- (010) orthorhombic Br4KSc surface (space group Cmmm), 21.2 Å film: PBE ionization energy 6.76 eV
- 1T-Se2Sn (space group P-3m1), 2D form, 3 layers: LDA ionization energy 6.12 eV
- ZrSiO4 (space group I41/amd), (110) surface, 4.6 Å film: HSE06@PBE ionization energy 9.01 eV
- (11-20) rhombohedral Mg2SSe surface (space group R3m), 18.2 Å film: PW91 ionization energy 6.24 eV